First-principles data

glassy InGaZnO4, O atom (bonded to 3 Ga; 3.28 Å from the defect) at interstitial H (charge -1; as a hydroxyl; nearest metals In at 2.6 Å, Zn at 2.6 Å, Ga at 2.7 Å, Ga at 2.8 Å and In at 3.0 Å) | DFT-r2SCAN (remark: not checked against measurements; a learned potential made the glass; metals trap two of the electrons, and in HSE06 such forms are almost never as stable as charge +1; includes a lasting rearrangement of the glass; without the cell's charged background, about 0.2 eV higher per unit of positive charge; with the core hole its sign may differ) | initial-state contribution to the O 1s binding energy shift from the average over O atoms in the defect-free film 0.24 eV | change in the atom's initial-state O 1s binding energy on introducing the defect -0.06 eV
a-InGaZnO (In:Ga:Zn = 2:1:1), O atom (bonded to 1 In, 1 Ga and 1 Zn; 2.22 Å from the defect) at an O vacancy (charge +2; the missing O was bonded to 3 In and 1 Zn; nearest metals Zn at 2.1 Å, In at 2.2 Å, In at 2.8 Å, In at 2.9 Å and Ga at 3.1 Å) | DFT-r2SCAN (remark: not checked against measurements; a learned potential made the glass; includes a lasting rearrangement of the glass; without the cell's charged background, about 0.2 eV higher per unit of positive charge; with the core hole its sign may differ) | initial-state contribution to the O 1s binding energy shift from the average over O atoms in the defect-free film 0.16 eV | change in the atom's initial-state O 1s binding energy on introducing the defect 0.28 eV
amorphous ternary oxide containing indium and zinc in a mole ratio of 1 to 3, O atom (bonded to 1 In and 2 Zn; to 1 In and 3 Zn without the defect; 3.18 Å from the defect) at an O vacancy (charge +2; the missing O was bonded to 1 In and 3 Zn; nearest metals Zn at 1.9 Å, In at 2.6 Å, Zn at 2.7 Å, Zn at 2.7 Å and Zn at 3.1 Å) | DFT-r2SCAN (remark: not checked against measurements; a learned potential made the glass; without the cell's charged background, about 0.2 eV higher per unit of positive charge; with the core hole its sign may differ) | initial-state contribution to the O 1s binding energy shift from the average over O atoms in the defect-free film -0.26 eV | change in the atom's initial-state O 1s binding energy on introducing the defect 0.15 eV
amorphous ternary oxide containing indium and zinc in a mole ratio of 1 to 1, O atom (bonded to 4 Zn; 3.03 Å from the defect) at an O vacancy (charge +2; the missing O was bonded to 2 In and 2 Zn; nearest metals Zn at 2.1 Å, In at 2.3 Å, In at 2.5 Å, Zn at 3.0 Å and Zn at 3.1 Å) | DFT-r2SCAN (remark: not checked against measurements; a learned potential made the glass; without the cell's charged background, about 0.2 eV higher per unit of positive charge; with the core hole its sign may differ) | initial-state contribution to the O 1s binding energy shift from the average over O atoms in the defect-free film 0.33 eV | change in the atom's initial-state O 1s binding energy on introducing the defect -0.06 eV
a-InGaZnO (In:Ga:Zn = 1:3:6), O atom (bonded to 1 In and 2 Zn; 2.82 Å from the defect) at interstitial H (charge -1; as H on metal; nearest metals Zn at 1.6 Å, Zn at 1.7 Å, Ga at 2.3 Å, Zn at 2.8 Å and In at 3.1 Å) | DFT-r2SCAN (remark: not checked against measurements; a learned potential made the glass; usually not the lowest form at this charge; without the cell's charged background, about 0.2 eV higher per unit of positive charge; with the core hole its sign may differ) | initial-state contribution to the O 1s binding energy shift from the average over O atoms in the defect-free film -0.11 eV | change in the atom's initial-state O 1s binding energy on introducing the defect -0.33 eV
a-InGaZnO (In:Ga:Zn = 3:1:2), O atom (bonded to 3 In and 1 Zn; 3.92 Å from the defect) at an O vacancy holding two H (charge 0; as two H on metals; the missing O was bonded to 2 In, 1 Ga and 1 Zn; nearest metals In at 2.1 Å, In at 2.1 Å, Ga at 2.3 Å, Zn at 2.8 Å and Ga at 3.3 Å) | DFT-r2SCAN (remark: not checked against measurements; a learned potential made the glass; includes a lasting rearrangement of the glass; with the core hole its sign may differ) | initial-state contribution to the O 1s binding energy shift from the average over O atoms in the defect-free film 0.01 eV | change in the atom's initial-state O 1s binding energy on introducing the defect -0.12 eV
amorphous In-Ga-Zn oxide (In:Ga:Zn = 1:1:2), O atom (bonded to 2 Ga and 1 Zn; 2.77 Å from the defect) at interstitial H (charge -1; as H on metal; nearest metals Zn at 1.7 Å, In at 1.9 Å, Zn at 2.7 Å, Ga at 2.9 Å and Zn at 3.4 Å) | DFT-r2SCAN (remark: not checked against measurements; a learned potential made the glass; usually not the lowest form at this charge; includes a lasting rearrangement of the glass; without the cell's charged background, about 0.2 eV higher per unit of positive charge; with the core hole its sign may differ) | initial-state contribution to the O 1s binding energy shift from the average over O atoms in the defect-free film 0.40 eV | change in the atom's initial-state O 1s binding energy on introducing the defect 0.02 eV
amorphous ternary oxide containing indium and gallium in a mole ratio of 3 to 1, O atom (bonded to 3 In and 1 Ga; 3.57 Å from the defect) at an O vacancy (charge +2; the missing O was bonded to 3 In and 1 Ga; nearest metals Ga at 1.9 Å, In at 2.3 Å, In at 2.5 Å, In at 2.5 Å and In at 3.4 Å) | DFT-r2SCAN (remark: not checked against measurements; a learned potential made the glass; includes a lasting rearrangement of the glass; without the cell's charged background, about 0.2 eV higher per unit of positive charge; with the core hole its sign may differ) | initial-state contribution to the O 1s binding energy shift from the average over O atoms in the defect-free film 0.58 eV | change in the atom's initial-state O 1s binding energy on introducing the defect -0.06 eV